Simulation summary

Calculations on an unsupported (201) nanosheet comprising 8 cationic layers of antipolar Pbca-ZrO2 (indexing cell 10.1 Å × 5.3 Å × 5.1 Å, H2O uptake of 3 per 75 Å² per side) with one-shot HSE06 on r2SCAN+rVV10 orbitals and geometries (remark: not checked against measurements; sensitive to the arrangement of H; the k-mesh can miss a band edge) yield a depth of the bulk conduction band minimum below the mean vacuum level of the two faces of 1.98 eV.
Calculations on Nb_Zn in indium gallium zinc oxide (space group No. 160) (ordered host, defect charge +3, defect density 1E20/cm³, carrier scattering of phonons omitted, direction-averaged) with r2SCAN + T-matrix and Boltzmann transport (remark: this method missed its lab check on dopants that give free carriers; the real, disordered material conducts heat much less well) yield a lattice thermal conductivity at room temperature with defect scattering from the mass difference only of 23.9 W m-1 K-1.
With DFT-HSE06, we obtain for a nearest-neighbor Ge_Si–V_Si pair in silicon (net spin moment: 0 μB for charge 0, 1 μB for charge -1, metastable defect configuration for charge -1) (remark: the spin is unsure) a mass-weighted displacement ΔQ between charge states 0 and -1 of 3.06 amu^½ Å and a maximum atomic displacement between charge states 0 and -1 of 0.24 Å.
Calculations on a missing oxygen atom near the interface of o-Hf0.5Zr0.5O2(100) on a-SiO2 (z = 3.3 Å into a-SiO2 (z = 0 at interface 2), bonding neighbors: 2 Si) with DFT-r2SCAN (remark: one site in one model; a metastable level in HSE06; the same calculation in HSE06 missed its lab check) yield an Et − EV (+2/+1, o-Hf0.5Zr0.5O2) of 1.22 eV and an Et − EV (+1/0, o-Hf0.5Zr0.5O2) of 0.11 eV.